Crystal & Case & Functional & Shortest La–Te bond length, q = +1 [Å] & Magnitude of the La displacement from its lattice site for defect charge +1 [Å] \\
\hline
ZnTe & La$_{Zn}$ defect & r2SCAN+rVV10 & 3.00 & 1.56 \\